{"compound": "GeAs4Te8", "space_group": "F-43m", "system": "start: HSE06", "method": "G0W0 from HSE06", "least direct gap by G0W0 from HSE06 [eV]": 0.86, "excess of the least direct gap over the band gap by G0W0 from HSE06 [eV]": 0.56}
{"compound": "CuIn3Sb2Te2", "space_group": "P-4m2, tetragonal", "system": "start: HSE06", "method": "G0W0 from HSE06", "least direct gap by G0W0 from HSE06 [eV]": 0.49}